First-principles data

At the DFT-LDA level, the (11-20) surface of CaSiZn (P6<sub>3</sub>/mmc) (6.3 Å thick film) shows a surface formation energy of 1.57 J/m2.

At the TASK level, BrO<sub>2</sub>U (Cmcm) shows a net magnetic moment μ of 0.25 μ_B/atom.

According to DFT (r2SCAN), a neutral Ta-on-Mo antisite defect (TaMo) in MoS<sub>3</sub>SeTa (P-3m1) (36-site supercell, all Δμ = 0 relative to the elemental phases) (remark: doubtful: it includes the strain energy of another functional's geometry) has an E<sub>f</sub> of -0.84 eV.

At the PBEsol+SOC level, Al<sub>2</sub>Au<sub>2</sub>U (Cmme) (remark: not the ground state) shows a D(E) averaged from about 0.2 eV below to about 0.2 eV above E<sub>F</sub> of 1.654 states/eV per atom, a largest on-site spin moment of 1.780 μB and a largest magnitude of the atomic orbital moment μ<sub>L</sub> of 3.134 μB.

At the hybrid DFT (HSE06) level, a thin film exposing the (010) face of MoNiRu (ca. 8 Å thick, in the ordered crystal's own setting) shows a computed energy band gap of 0.00 eV.

According to hybrid DFT (HSE06), the neutral S vacancy (VS) (site 3 of 3) in S<sub>7</sub>SeSn<sub>3</sub>Ti (R3m) (supercell size: 24 atoms) has a computed maximum gap around the Fermi energy of 0.790 eV and a computed HOMO-LUMO gap of 0.790 eV.

At the HISS level, the (010) surface of Y6RhZn5 (Cmmm) (14.8 Å film) shows a work function Φ of 3.62 eV.

According to hybrid DFT (HSE06), CuInPdTi (F-43m) (remark: doubtful: it includes the strain energy of another functional's geometry) has a heat of formation of -0.47 eV atom⁻¹.